Computed values

crystal, system, method, remark, formation energy with Fermi level in mid gap [eV], most stable charge with Fermi level in mid gap [e], formation energy with Fermi level at valence band top (charge +1) [eV], formation energy with Fermi level at valence band top (charge 0) [eV], formation energy with Fermi level at valence band top (charge -1) [eV]
alpha-silicon nitride, "Al at an interstitial site (Al(i)), chemical potentials referenced to the elemental phases", HSE06, a lower state may be missing; the guest may have taken a host atom's site; not checked against measurements, 3.93, 1, 0.86, 4.22, 8.19